MoAs2 [C2/m], +3.6% (001) biaxial strain, out-of-plane dimension fixed; HSE06; calculated band gap 0.00 eV; vs expt.: unstrained MoAs2 (C2/m): band gap = 0 eV (a metal, no gap)